AgCdInSe3 (space group Cm)
functional: r2SCAN+rVV10
remark: without LO-TO splitting
ω_max(Γ): 225 cm-1

Cd2ZnTe3 (space group Cc, no. 9)
functional: r2SCAN+rVV10
remark: without LO-TO splitting
ω_max(Γ): 177 cm-1

anduoite (RuAs2)
functional: r²SCAN
remark: without LO-TO splitting
ω_max(Γ): 303 cm-1

RbAuSe (space group Cmcm, no. 63)
functional: r2SCAN+rVV10
remark: without LO-TO splitting
ω_max(Γ): 235 cm-1

BaPt(PO4)2 (space group C2/m)
functional: r²SCAN
remark: without LO-TO splitting
ω_max(Γ): 1195 cm-1

1T-TiSe2 (space group P-3m1)
functional: r2SCAN+rVV10
remark: has imaginary modes; without LO-TO splitting
ω_max(Γ): 303 cm-1

IrF3 (space group R-3c)
functional: r²SCAN
remark: without LO-TO splitting
ω_max(Γ): 586 cm-1

Ca2AsI (space group R-3m, no. 166)
functional: r2SCAN+rVV10
remark: without LO-TO splitting
ω_max(Γ): 236 cm-1

Zn3(VO)2(PO4)4 (space group Fmm2, no. 42)
functional: r²SCAN
remark: has imaginary modes; without LO-TO splitting
ω_max(Γ): 1323 cm-1

Ba3SnSb2O9 (space group P-3m1, no. 164)
functional: r²SCAN
remark: has imaginary modes; without LO-TO splitting
ω_max(Γ): 541 cm-1

Cu2MoO4 (space group Fd-3m, no. 227)
functional: r²SCAN
remark: without LO-TO splitting
ω_max(Γ): 738 cm-1

Ca(N2H4)2(BH4)2 (space group C2/m, no. 12)
functional: r2SCAN+rVV10
remark: without LO-TO splitting
ω_max(Γ): 3477 cm-1